Computed values

Crystal & Space group & Theory & Result \\
\hline
AgF₃ & Im3̄ & DFT-r2SCAN & 4d-projected electron count per Ag site in the occupied bands 8.8; normalized first moment of the occupied Ag 4d projected density of states about the VBM -3.59 eV; 2p-projected electron count per F site in the occupied bands 5.6; normalized first moment of the occupied F 2p projected density of states about the VBM -2.70 eV \\
CaAcAl3O7 & Cmm2 & DFT-r2SCAN & 3p-projected electron count per Al site in the occupied bands 0.7; normalized first moment of the occupied Al 3p projected density of states about the VBM -2.92 eV; 6d-projected electron count per Ac site in the occupied bands 1.0; normalized first moment of the occupied Ac 6d projected density of states about the VBM -2.18 eV; 5f-projected electron count per Ac site in the occupied bands 0.4; normalized first moment of the occupied Ac 5f projected density of states about the VBM -1.83 eV \\
Ti₆ZnBi & P6̄m2 & DFT-r2SCAN & 3d-projected electron count per Ti site in the occupied bands 3.0; band center ε_3d − E_F of occupied Ti states -1.30 eV; 3d-projected electron count per Zn site in the occupied bands 9.9; band center ε_3d − E_F of occupied Zn states -6.94 eV; 6s-projected electron count per Bi site in the occupied bands 1.6; band center ε_6s − E_F of occupied Bi states -12.38 eV \\
tysonite LaF₃ & P3̄c1 & DFT-r2SCAN & 5d-projected electron count per La site in the occupied bands 0.9; normalized first moment of the occupied La 5d projected density of states about the VBM -2.15 eV; 4f-projected electron count per La site in the occupied bands 0.2; normalized first moment of the occupied La 4f projected density of states about the VBM -1.38 eV; 2p-projected electron count per F site in the occupied bands 5.5; normalized first moment of the occupied F 2p projected density of states about the VBM -1.31 eV \\
C8H10Br3NO8Pb & P-1 & r²SCAN+rVV10 & 2p-projected electron count per N site in the occupied bands 4.1; normalized first moment of the occupied N 2p projected density of states about the VBM -5.82 eV; 1s-projected electron count per H site in the occupied bands 0.4; normalized first moment of the occupied H 1s projected density of states about the VBM -8.24 eV; 6s-projected electron count per Pb site in the occupied bands 1.9; normalized first moment of the occupied Pb 6s projected density of states about the VBM -6.30 eV \\
RhPt₄Cu₇ & P3̄m1 & DFT-r2SCAN & 4d-projected electron count per Rh site in the occupied bands 8.3; band center ε_4d − E_F of occupied Rh states -2.61 eV; 5d-projected electron count per Pt site in the occupied bands 9.1; band center ε_5d − E_F of occupied Pt states -3.65 eV; 3d-projected electron count per Cu site in the occupied bands 9.8; band center ε_3d − E_F of occupied Cu states -2.58 eV \\
Hf₂MnPt₉ & P4/mmm & DFT-r2SCAN & 5d-projected electron count per Hf site in the occupied bands 2.9; band center ε_5d − E_F of occupied Hf states -3.89 eV; 3d-projected electron count per Mn site in the occupied bands 5.4; band center ε_3d − E_F of occupied Mn states -2.89 eV; 5d-projected electron count per Pt site in the occupied bands 9.0; band center ε_5d − E_F of occupied Pt states -3.57 eV \\
Cu₂CdSiSe₄ & I4̄2m & DFT-r2SCAN & 3d-projected electron count per Cu site in the occupied bands 9.8; normalized first moment of the occupied Cu 3d projected density of states about the VBM -1.72 eV; 4d-projected electron count per Cd site in the occupied bands 10; normalized first moment of the occupied Cd 4d projected density of states about the VBM -9.01 eV; 3p-projected electron count per Si site in the occupied bands 2.3; 4p-projected electron count per Se site in the occupied bands 4.8 \\
Y₅Rh₅Ga & Cmcm & DFT-r2SCAN & 4p-projected electron count per Ga site in the occupied bands 2.1; band center ε_4p − E_F of occupied Ga states -3.21 eV \\
NiAsS & P2₁/c & DFT-r2SCAN & 3d-projected electron count per Ni site in the occupied bands 8.7; band center ε_3d − E_F of occupied Ni states -2.78 eV; 4s-projected electron count per As site in the occupied bands 1.8; band center ε_4s − E_F of occupied As states -11.33 eV; 4p-projected electron count per As site in the occupied bands 3.3; band center ε_4p − E_F of occupied As states -4.33 eV \\
Sc2Pd2Ge3 & Cmcm & DFT-r2SCAN & 4p-projected electron count per Ge site in the occupied bands 3.1; band center ε_4p − E_F of occupied Ge states -3.69 eV \\
Np(BH₄)₄ & P4₂/nmc & r²SCAN+rVV10 & 1s-projected electron count per H site in the occupied bands 0.9; normalized first moment of the occupied H 1s projected density of states about the VBM -3.28 eV \\
Co(C₄H₆N₈)(N₃)₂ & P1̄ & r²SCAN+rVV10 & 3d-projected electron count per Co site in the occupied bands 7.3; normalized first moment of the occupied Co 3d projected density of states about the VBM -2.03 eV; 2p-projected electron count per C site in the occupied bands 2.5; normalized first moment of the occupied C 2p projected density of states about the VBM -6.94 eV; 2p-projected electron count per N site in the occupied bands 2.9; normalized first moment of the occupied N 2p projected density of states about the VBM -5.47 eV \\
Cu8TeS4 & Cm & DFT-r2SCAN & 3d-projected electron count per Cu site in the occupied bands 9.7; band center ε_3d − E_F of occupied Cu states -2.54 eV; 5s-projected electron count per Te site in the occupied bands 1.9; band center ε_5s − E_F of occupied Te states -11.72 eV; 5p-projected electron count per Te site in the occupied bands 4.5; band center ε_5p − E_F of occupied Te states -3.41 eV \\
Ba₂Pt₂In & Immm & DFT-r2SCAN & 5p-projected electron count per In site in the occupied bands 2.5; band center ε_5p − E_F of occupied In states -2.33 eV \\
Cs₂TiTeSe₂ & Cmcm & r²SCAN+rVV10 & 5p-projected electron count per Cs site in the occupied bands 6.0; normalized first moment of the occupied Cs 5p projected density of states about the VBM -8.29 eV; 3d-projected electron count per Ti site in the occupied bands 2.7; normalized first moment of the occupied Ti 3d projected density of states about the VBM -1.95 eV; 5s-projected electron count per Te site in the occupied bands 1.8; normalized first moment of the occupied Te 5s projected density of states about the VBM -9.81 eV \\
ScPt & Cmcm & DFT-r2SCAN & 3d-projected electron count per Sc site in the occupied bands 1.8; band center ε_3d − E_F of occupied Sc states -2.61 eV; 5d-projected electron count per Pt site in the occupied bands 9.1; band center ε_5d − E_F of occupied Pt states -3.61 eV \\
Zr₄SnSbN₂ & P6̄m2 & DFT-r2SCAN & 4d-projected electron count per Zr site in the occupied bands 2.9; band center ε_4d − E_F of occupied Zr states -3.01 eV; 5s-projected electron count per Sn site in the occupied bands 1.4; band center ε_5s − E_F of occupied Sn states -7.83 eV; 5p-projected electron count per Sn site in the occupied bands 2.8; band center ε_5p − E_F of occupied Sn states -3.11 eV \\
Ag₂ScF₅ & Pnma & DFT-r2SCAN & 4d-projected electron count per Ag site in the occupied bands 10; normalized first moment of the occupied Ag 4d projected density of states about the VBM -0.71 eV; 3d-projected electron count per Sc site in the occupied bands 1.0; normalized first moment of the occupied Sc 3d projected density of states about the VBM -4.70 eV; 2p-projected electron count per F site in the occupied bands 5.6; normalized first moment of the occupied F 2p projected density of states about the VBM -3.99 eV \\
HfGe₂O₆ & C2/c & DFT-r2SCAN & 5d-projected electron count per Hf site in the occupied bands 1.7; normalized first moment of the occupied Hf 5d projected density of states about the VBM -2.94 eV; 4s-projected electron count per Ge site in the occupied bands 0.5; normalized first moment of the occupied Ge 4s projected density of states about the VBM -7.09 eV; 4p-projected electron count per Ge site in the occupied bands 0.9; normalized first moment of the occupied Ge 4p projected density of states about the VBM -3.82 eV \\
Ba₄CePu₃O₁₂ & Cm & r²SCAN+U & 6d-projected electron count per Pu site in the occupied bands 1.5; normalized first moment of the occupied Pu 6d projected density of states about the VBM -3.65 eV; 5f-projected electron count per Pu site in the occupied bands 4.8; normalized first moment of the occupied Pu 5f projected density of states about the VBM -1.46 eV; 2p-projected electron count per O site in the occupied bands 4.9; normalized first moment of the occupied O 2p projected density of states about the VBM -2.87 eV \\
Mg₆Co₁₆Si₇ & Fm3̄m & DFT-r2SCAN & 3d-projected electron count per Co site in the occupied bands 8.0; band center ε_3d − E_F of occupied Co states -1.93 eV; 3p-projected electron count per Si site in the occupied bands 3.4; band center ε_3p − E_F of occupied Si states -4.30 eV \\
PtCuGa₂ & P1̄ & DFT-r2SCAN & 5d-projected electron count per Pt site in the occupied bands 9.0; band center ε_5d − E_F of occupied Pt states -3.88 eV; 3d-projected electron count per Cu site in the occupied bands 9.7; band center ε_3d − E_F of occupied Cu states -3.31 eV; 4s-projected electron count per Ga site in the occupied bands 1.2; band center ε_4s − E_F of occupied Ga states -7.00 eV \\
Fe₂MnSn & I4mm & DFT-r2SCAN & 5p-projected electron count per Sn site in the occupied bands 3.4; band center ε_5p − E_F of occupied Sn states -4.02 eV \\
La₅PdBi₂ & Pnma & r²SCAN+rVV10 & 6s-projected electron count per Bi site in the occupied bands 1.6; band center ε_6s − E_F of occupied Bi states -10.97 eV; 6p-projected electron count per Bi site in the occupied bands 3.6; band center ε_6p − E_F of occupied Bi states -2.56 eV \\
GaAl3As4 & P-43m & DFT-r2SCAN & 4s-projected electron count per Ga site in the occupied bands 1.1; normalized first moment of the occupied Ga 4s projected density of states about the VBM -6.67 eV; 4p-projected electron count per Ga site in the occupied bands 1.8; 3p-projected electron count per Al site in the occupied bands 1.7; 4s-projected electron count per As site in the occupied bands 1.4; normalized first moment of the occupied As 4s projected density of states about the VBM -10.78 eV \\
Ti₃Ta₂Al₂ & R3̄m & DFT-r2SCAN & 3d-projected electron count per Ti site in the occupied bands 2.9; band center ε_3d − E_F of occupied Ti states -1.41 eV; 5d-projected electron count per Ta site in the occupied bands 4.1; band center ε_5d − E_F of occupied Ta states -1.67 eV; 3p-projected electron count per Al site in the occupied bands 2.5; band center ε_3p − E_F of occupied Al states -2.47 eV \\
Y5RhS4 & I4/mmm & DFT-r2SCAN & 4d-projected electron count per Y site in the occupied bands 2.1; 4d-projected electron count per Rh site in the occupied bands 8.5; band center ε_4d − E_F of occupied Rh states -2.50 eV; 3p-projected electron count per S site in the occupied bands 4.7; band center ε_3p − E_F of occupied S states -5.37 eV \\
CaTiPd₆ & P4/mmm & DFT-r2SCAN & 3d-projected electron count per Ti site in the occupied bands 2.6; band center ε_3d − E_F of occupied Ti states -2.57 eV; 4d-projected electron count per Pd site in the occupied bands 9.4; band center ε_4d − E_F of occupied Pd states -2.68 eV \\
BaPdSnGe2 & I4mm & DFT-r2SCAN & 5p-projected electron count per Ba site in the occupied bands 6.0; band center ε_5p − E_F of occupied Ba states -13.60 eV; 4d-projected electron count per Pd site in the occupied bands 9.3; band center ε_4d − E_F of occupied Pd states -3.41 eV; 5s-projected electron count per Sn site in the occupied bands 1.5; band center ε_5s − E_F of occupied Sn states -7.27 eV \\
ErPdSn & P6̄2m & DFT-r2SCAN & 5p-projected electron count per Sn site in the occupied bands 2.9; band center ε_5p − E_F of occupied Sn states -2.91 eV \\
Ba₂RhIrIn₄ & Amm2 & DFT-r2SCAN & 5s-projected electron count per In site in the occupied bands 1.3; band center ε_5s − E_F of occupied In states -5.59 eV; 5p-projected electron count per In site in the occupied bands 2.2; band center ε_5p − E_F of occupied In states -2.59 eV \\